DFT results

| compound | case | theory | remark | areal density of contacts from the film's Zr to the electrode's Ti [per nm²] | shortest length of contacts from the film's Zr to the electrode's Ti [Å] | mean length of contacts from the film's Zr to the electrode's Ti [Å] |
|---|---|---|---|---|---|---|
| shorted metal-ferroelectric-metal structure of Pca2_1 Hf<sub>0.5</sub>Zr<sub>0.5</sub>O<sub>2</sub>(001) with Ti-terminated TiN(111) as top and bottom electrodes | 8 cation planes thick, ordered alloy, rock-salt TiN strained to fit the film, abrupt single-domain model, polarization counted from cubic fluorite, with 1/6 O added for each outermost cation at its top interface, polarized away from the top interface, at the interface that the polarization points toward | r2SCAN+rVV10 | not checked against measurements; the film became distorted at an interface; the film reconstructed here | 13.9 | 2.88 | 3.37 |